First-principles data

Compound	Symmetry	System	Theory	Remark	Result	measured
C15 ZrMo2	Fd-3m	neutral vacant Zr site, 24-atom simulation cell	PBEsol	-	mean density of states in a window of roughly ±0.4 eV centred on E_F 0.833 states/eV per atom	-
trigonal HfNbS4	P-3m1	substitutional Ta impurity at the Nb site, sublattice concentration 1/4	SevenNet-0 (machine-learned potential)	doubtful: it includes the strain energy of another functional's geometry	substitutional energy -0.25 eV	-
Ga2AsI	Cm	sheet, 1 layer	rVV10	-	CBM depth below vacuum 4.80 eV	-
ScInAl2N4	Pm	-	r2SCAN	-	average electron effective mass 0.27 m₀	-
TiAl	P-6m2	-	PBEsol	-	atomic volume 16.2 Å^3/atom	-
trigonal PtCuAl3	P3m1	-	PBE	-	a-axis length 4.238 Å; unit-cell parameter c 5.075 Å	-
osbornite (TiN)	-	(110) slab, 7.4 Å thick	rev-vdW-DF2	-	WF 3.38 eV	TiN (Fm-3m): work function 4.6 eV
trigonal CdHgZnTe3(11-20) surface	P3m1	6.7 Å thick	HSEsol	-	calculated bandgap 2.00 eV	-
rhombohedral In2Ga2P3As(11-20) surface	R3m	10.2 Å thick	PBE	-	ionisation energy 5.09 eV	-
rhombohedral Si3Ge3N8	R-3m	-	PET-OMAD-S (machine-learned potential)	-	arithmetic mean of the Voigt and Reuss shear moduli 207.8 GPa; polycrystalline Young's modulus (Hill) 495.5 GPa; highest zone-center phonon frequency of the computed cell 900.2 cm⁻¹; E_mix (ref. Si3N4 and Ge3N4, both Fd-3m) -26.05 meV/atom; VRH Poisson's ratio 0.193; theoretical Vickers hardness (H_v, empirical model) 31.37 GPa	-
monoclinic Si2GeN4(010) surface	P2_1/m	5.9 Å thick	PBEsol	-	CBM depth below vacuum 4.33 eV	-
Sr2HfTiO6	I4/m	(100) surface, 11.3 Å film	PBE	-	CBM depth below vacuum 3.05 eV	-
orthorhombic NbMn	Cmmm	-	PET-OMat-S (machine-learned potential)	-	lowest optical phonon frequency at Γ (imaginary shown as negative) 195.3 cm⁻¹	-
TiMoSi2	Pmn21	(100) surface, 7.9 Å film	LDA	-	calculated bandgap 0.00 eV	-
monoclinic ZrSi2N4	P2_1/m	-	PET-OMat-S (machine-learned potential)	-	atomic volume 12.6 Å^3/atom	-
HfZr3O8	C222	-	PBEsol	-	volumetric mass density 5.691 g cm⁻³; mean nearest-neighbour distance 2.059 Å; a-axis length 5.648 Å; unit-cell parameter b 10.61 Å; unit-cell parameter c 5.648 Å; mean bond length at the Zr site for 6-fold coordination 2.092 Å	-